1. Ru5Zr2B4 (Pbam): DFT-r2SCAN average Bader charge of Zr 1.66 e, average Bader charge of Ru -0.37 e, average Bader charge of B -0.36 e
2. ZnNiY4 (F-43m): DFT-r2SCAN average Bader charge of Y 1.09 e, average Bader charge of Ni -2.44 e, average Bader charge of Zn -1.53 e
3. TiV2S4 (C2/m): DFT-r2SCAN average Bader charge of Ti 1.74 e, average Bader charge of V 1.39 e, average Bader charge of S -1.13 e
4. YbMnGe (P-62m): DFT-r2SCAN average Bader charge of Yb 1.35 e, average Bader charge of Mn 0.30 e, average Bader charge of Ge -1.65 e